First-principles data

TiVCo4Sn2 [No. 123] ((1,1) superlattice) was studied in LDA, where its total magnetic moment per atom equals 0.51 μB/atom.

Within GGA-PBEsol, ordered Mn3In0.5Ga0.5C [No. 225] ((1,1) superlattice) is found to have a total magnetic moment per atom of 0.81 μB/atom.

An ultrathin sheet of Cr2Se2Te was studied in LDA+U, where its total magnetic moment per atom equals 1.25 μB/atom.

An ultrathin sheet of CrPI (bilayer, 0° twist, P atop Cr) was studied in rSCAN, where its total magnetic moment per atom equals 0.67 μB/atom.

FePdPt2 [No. 123] was studied in GGA-PBEsol, where its total magnetic moment per atom equals 1.08 μB/atom.

CrNF [No. 65] was studied in MS2, where its total magnetic moment per atom equals 0.67 μB/atom.

Within vdW-DF, an ultrathin sheet of VTeSe (bilayer, 180° twist, Se above a hollow site) is found to have a total magnetic moment per atom of 0.28 μB/atom.

Within r²SCAN, FeNiSeTe [No. 156] ((1,1) superlattice) (remark: doubtful) is found to have a total magnetic moment per atom of 0.54 μB/atom.

An ultrathin sheet of CoO2 (bilayer, one layer rotated by 180°, O directly above O) was studied in r²SCAN+D3(BJ), where its total magnetic moment per atom equals 0.33 μB/atom.

AgMnO2 [No. 194] was studied in GGA-PBEsol, where its total magnetic moment per atom equals 0.57 μB/atom.

Within rSCAN, Ni [Fm-3m] is found to have a total magnetic moment per atom of 0.72 μB/atom. When Ni (Fm-3m) is measured, the saturation moment per atom is 0.61 μB (fcc, 0 K).

Within SCAN, Co2PdPtNi2 [No. 156] ((1,1) superlattice) is found to have a total magnetic moment per atom of 0.97 μB/atom.

V2SSeTe2 [P3m1] was studied in GGA-PBEsol, where its total magnetic moment per atom equals 0.25 μB/atom.

A sheet of VTe2 (two layers, turned 180°, Te over V) was studied in WC, where its total magnetic moment per atom equals 0.31 μB/atom.

Within GGA-PBEsol, CoNiTa4 [P4/mmm] (1 + 1 superlattice) is found to have a total magnetic moment per atom of 0.17 μB/atom.

Within rSCAN, CdMnO2 [No. 156] (remark: not the ground state) is found to have a total magnetic moment per atom of 1.23 μB/atom.

Fe4PdPtNi2 [P4/mmm] (1 + 1 superlattice) was studied in WC, where its total magnetic moment per atom equals 1.61 μB/atom.

Within GGA-PBEsol, a sheet of VS2 (two layers, parallel, S over V) is found to have a total magnetic moment per atom of 0.19 μB/atom.

An ultrathin sheet of CoBr2 was studied in vdW-DF2, where its total magnetic moment per atom equals 1.00 μB/atom.

CoNiCu2Al4 [No. 123] ((1,1) superlattice) was studied in GGA-PBEsol, where its total magnetic moment per atom equals 0.06 μB/atom.

Within GGA-PBEsol, FeNiB2 [Amm2] is found to have a total magnetic moment per atom of 0.23 μB/atom.

HfCrCN [No. 156] was studied in HSE03 (remark: not the ground state), where its total magnetic moment per atom equals 0.69 μB/atom.

HfVO4 [No. 119] was studied in r²SCAN, where its total magnetic moment per atom equals 0.17 μB/atom.

FeW [No. 123] ((3,3) superlattice) was studied in GGA-PBEsol, where its total magnetic moment per atom equals 0.94 μB/atom.